DFT results

| crystal | symmetry | method | result | experiment |
|---|---|---|---|---|
| Lu2MgO4 | Fd-3m | r²SCANh | computed lowest direct bandgap 5.19 eV; theoretical density 7.71 g/cm³; energy above the lowest-energy combination of other phases 141 meV/atom | - |
| CsH$_4$BO$_4$ | I$\bar{4}$, #82 | DFT (PBE) | theoretical density 2.75 g/cm³; energy above the lowest-energy combination of other phases 20 meV/atom; atomization energy per atom 4.37 eV per atom | - |
| VMoB$_4$ | R$\bar{3}$m, #166 | DFT (r2SCAN) | rigidity modulus 244 GPa; Young's modulus 578 GPa | - |
| KSr4B3N6 | Im-3m | DFT (r2SCAN) | formation energy per atom -1.16 eV per atom | - |
| ZrTaWB6 | P63/mmc | DFT (r2SCAN) | theoretical density 10.32 g/cm³; energy above the lowest-energy combination of other phases 129 meV/atom; atomization energy per atom 7.13 eV per atom; Fermi-level density of states 0.35 per eV per atom | - |
| Na$_2$GaBO$_4$ | I$\bar{4}$, #82 | hybrid DFT (HSE06) | computed lowest direct bandgap 5.88 eV | - |
| Y$_2$MgGa$_2$ | P4/mbm, #127 | DFT (r2SCAN) | net magnetic moment μ 0.00 Bohr magnetons per atom | - |
| ZrTeI | P$\bar{1}$, #2 | DFT (r2SCAN) | volume per atom 34.5 Å³/atom | - |
| Cu$_2$HgCl$_4$ | P$\bar{4}$2m, #111 | hybrid DFT (HSE06) | formation energy per atom -0.67 eV per atom | - |
| dicobalt arsenide | P4/nmm, #129 | DFT (r2SCAN) | theoretical density 8.67 g/cm³; energy above the lowest-energy combination of other phases 131 meV/atom; atomization energy per atom 4.11 eV per atom; Fermi-level density of states 0.24 per eV per atom | Co2As (phase not stated): density = 8.28 g/cm³ |
| Mn$_2$ReTcO$_6$ | R3, #146 | DFT (r2SCAN) | max. atomic moment 4.02 μ_B; net magnetization 0.00 T; energy of the lowest non-ferromagnetic order relative to the ferromagnetic state -33 meV per magnetic atom | - |
| YTh2S4 | P4/mmm | DFT (r2SCAN) | theoretical density 6.38 g/cm³; atomization energy per atom 6.14 eV per atom; Fermi-level density of states 0.35 per eV per atom | - |
| Cs$_2$NaLuH$_6$ | Fm$\bar{3}$m, #225 | DFT (PBE) | theoretical density 3.99 g/cm³; atomization energy per atom 2.31 eV per atom | - |
| Cu4IBr3 | P-43m | r²SCAN+rVV10 | formation energy per atom -0.26 eV per atom | - |
| Y$_4$AsP$_2$ | C2/c, #15 | DFT (r2SCAN) | theoretical density 4.51 g/cm³; energy above the lowest-energy combination of other phases 19 meV/atom; atomization energy per atom 5.30 eV per atom; Fermi-level density of states 0.37 per eV per atom | - |
| Cs2HgCl4 | I4/mmm | hybrid DFT (HSE06) | computed lowest direct bandgap 3.88 eV | - |